transition-state theory on RPBE//r²SCAN+rVV10 gives the etch step (*O)2Si(OH)2 + HF(g) + MeOH(g) → (*O)2SiF(OH) + CH3OH(g) + H2O(g) (HF replacing OH, with MeOH as the proton's relay) on α-quartz SiO2(0001) with a geminal silanol density of 9.7 × 10^14 OH/cm² (1.44 nm² cell) (remark: r2SCAN+rVV10 missed its lab check on barriers) a log10 of the unimolecular rate constant in s⁻¹ at 25 °C, adsorbed state to transition state of -6.5, a log10 of the unimolecular rate constant in s⁻¹ at 250 °C, adsorbed state to transition state of 1.6 and a log10 of the unimolecular rate constant in s⁻¹ at 600 °C, adsorbed state to transition state of 5.9.
r²SCAN+rVV10//rev-vdW-DF2 gives CH3* on Al/Ni-terminated NiAl(110) precovered with 3.2 PF3/nm² (0.94 nm² cell) (remark: the same calculation in rev-vdW-DF2 missed its lab check on clean surfaces) an adsorption energy, with more negative values meaning stronger binding of -1.73 eV and a ΔE_ads relative to the clean surface (positive = weaker adsorption) of -0.04 eV.
BEEF-vdW + harmonic transition-state theory on rescaled rev-vdW-DF2 geometries and vibrations predicts that inward B diffusion at the FM Ni(100) surface (1.8 B atoms/nm², from its most stable site on the surface to that up to 2.15 Å deep) (remark: not checked against measurements) has a lg(k/s⁻¹) at 200 °C of 4.5, a lg(k/s⁻¹) at 300 °C of 6.0 and a lg(k/s⁻¹) at 400 °C of 7.1.
ωB97M-V/SMD//B3LYP-D4 predicts that the second transition structure along the aqueous reaction pathway for F⁻-mediated Si–O scission in SiO2 modeled as a SiF3-OSi(OH)3 cluster (1 further explicit water, etchant at 1 mol/L, associative path; at this point: Si-O forms) has a bond order (Wiberg) of the Si–O linkage to the departing fragment of 0.64, an intrinsic atomic orbital partial charge on the central silicon atom of 2.03 e, an IAO charge on the leaving O of -1.03 e and a Si-O WBO (bond being formed) of 0.08.
DD-PBE0 on HSE06 geometries gives N on Ga's site in wurtzite GaN in P63mc (charge -2, spin 1, about C1 symmetry, nucleus: Ga with 4 N at 1.93 to 1.96 Å, 5.55 Å from the atom with the most spin) (remark: the state is in doubt; the ground state is unsure) a ⁶⁹Ga quadrupole coupling constant of -4.73 MHz and a N↑ − N↓ in the atom's Voronoi cell of 0.003 electrons.
HSE06 predicts that near-interfacial V_O in model 2 of an amorphous SiO2/InGaZnO4 bilayer, both layers amorphous (0.5 Å into the amorphous InGaZnO4 from interface 1) (remark: one site in one model; one charge is only metastable; the glass itself may hold the carrier; includes a wider rearrangement of the stack; this method missed its lab check) has a (0/-2) charge transition level above the VBM of amorphous InGaZnO4 of 3.32 eV.
r²SCAN+rVV10 gives the band of the antisymmetric Ge-H stretch of GeH3 bonded to Si (one mode per cell) at the reacting site after the step GeH4(g) → GeH3* + H* (at the two atoms of one dimer (bare Si and bare Sn)) on adsorbate-free Si(001)-(2x1) (2.4 nm² cell) (remark: the product may have lower forms) a harm. freq. of 2148 1/cm, an anharmonic vibrational frequency in the Morse approximation of 2071 1/cm and a harmonic wavenumber after deuteration (H → D) of 1532 1/cm.
HSE06 ΔSCF on r²SCAN+rVV10 geometries gives a surface Cu atom (bonded to O, and to 2 C of the adsorbate; 0.4 Å below the adsorbate-free surface's top heavy atom) beside intact adsorbed Ru(EtCp)2 on clean Cu2O(111) surface (coverage 0.81 per nm²) (remark: its lab check passed, but had no case like this; another termination may be more stable; the surface is metastable, as it has a lower form; its calibration, in a metal, may not carry over; less sure for a transition metal in a compound) a Cu 2p3/2 binding energy (referenced to the vacuum level of the adsorbate-free surface, calibrated to one measured line) of 938.00 eV.
RPBE//rev-vdW-DF2 predicts that the step HCOOH* → COOH* + H* on COD-precovered Ru(0001) (1.3 COD/nm²) (1.59 nm² cell, cod: 1,5-cyclooctadiene) has an activation energy (Ea) relative to the adsorbed reactant state of 0.50 eV and an Ea of the reverse step, with the products adsorbed apart as the reference of 1.26 eV.
r²SCAN gives a H interstitial defect in cubic BAs (net spin 1 μB at charge 0 and 0 μB at charge -1, in a metastable form at charge -1) (remark: from an extrapolated curve; such barriers missed their lab check, and real ones can be far lower) a classical hole capture barrier at charge -1 from the configuration coordinate diagram of 1.71 eV.
ωB97X-D3(BJ) gives the ligand redistribution BCl(CH2CH3)2(g) + Zn(C2H5)2(g) → B(CH2CH3)3(g) + Zn(C2H5)Cl(g) an entropy of reaction at 298 K and 1 bar of -20.6 J/(mol K) and a zero-point vibrational energy contribution to the heat of reaction of 2.6 kJ/mol.
r²SCAN ΔSCF on r²SCAN+rVV10 geometries predicts that a surface O atom (bonded to H and 2 Al, and to Hf of the adsorbate; donating 2 H bonds to O; 0.1 Å above the adsorbate-free surface's top heavy atom) beside the adsorbed product of the step O-H* + HfI4 → O-HfI3* + HI on hydroxylated α-Al2O3(0001), with 15.3 bridging OH per nm² (coverage 0.73 per nm²) (remark: its lab check passed, but had no case like this; the product may have lower forms) has an O 1s binding energy (referenced to the vacuum level of the adsorbate-free surface, calibrated to one measured line) of 535.98 eV, an oxygen 1s core-electron binding energy shift (ΔCEBE) from the same level in the substrate of 1.74 eV, an initial-state O 1s chemical shift referenced to the substrate signal of 1.49 eV and an O 1s XPS shift due to final-state effects, measured from the substrate's own peak of 0.25 eV.
r²SCAN with HSE06 band edges gives Bi on the Al site in MgAl2O4 spinel (with the pure elements as reservoirs) (remark: not checked against measurements) a formation energy with the Fermi level at midgap of 8.38 eV and a stable charge state q at midgap EF of 0.00 e.
r²SCAN gives the recoil ejection of HfF from the surface of amorphous HfO2 with 6.7 OH per nm², then modified (OH replaced by F: 1.7 per nm²) (kick along the outward normal to the group HfF as a whole, which has 5 Hf-O bonds to the surface and whose Hf lies 3.22 Å below the highest atom, 1.19 nm² cell at 0 K) (remark: a learned potential made the glass; on a coarse k-mesh that may miss the band edges) a calculated Eg (slab, before recoil) of 4.30 eV.
HSE06 gives a complex of Cl on the C site and B on the C site in 4H-SiC (in its lowest form at each charge) (remark: not checked against measurements) a change in defect formation energy at -1.5% volumetric strain under hydrostatic deformation, charge state +1, Fermi level at the VBM of 347 meV, a change in defect formation energy at +1.5% volumetric strain under hydrostatic deformation, charge state +1, Fermi level at the VBM of -343 meV, a ΔE_form (-2% biaxial strain, (001) plane, q = +1, EF at VBM) of 892 meV, a ΔE_form (+2% biaxial strain, (001) plane, q = +1, EF at VBM) of -737 meV, a formation enthalpy change of the defect in charge state +1 with uniaxial loading along [100] to -1% strain, preferred orientation, Fermi energy at the valence-band edge of 224 meV and a formation enthalpy change of the defect in charge state +1 with uniaxial loading along [100] to +1% strain, preferred orientation, Fermi energy at the valence-band edge of -132 meV.
HSE06 predicts that a vanadium interstitial defect in zinc-blende Si0.5Ge0.5 (an ordered alloy, charge +1, spin 2, about Td symmetry, nucleus: Si with 4 Ge at 2.40 Å, 9.91 Å from the atom with the most spin, mean of 12 alike) (remark: the ground state is unsure; a mean over unlike nuclei or directions; the isotropic part lacks core polarization) has a ²⁹Si principal hyperfine coupling constant (smallest in magnitude) of -0.41 MHz, a ²⁹Si principal hyperfine coupling constant (intermediate in magnitude) of -0.44 MHz and a largest-magnitude principal component of A(²⁹Si) of -0.50 MHz.